First-principles data

Compound & Space group & Case & Functional & Remark & Result \\
\hline
Al4TeSeS2 & - & sheet & HSE06@PBE & doubtful & ionisation energy 5.83 eV \\
TaNbC2 & P-6m2 & W substituting for Nb, 1 in 9 & LDA & - & lattice parameter a 2.999 Å; cell length c 5.683 Å; average bond length at the dopant site (6 nearest neighbors) 2.202 Å; ΔV_atom/V_atom -0.556 % \\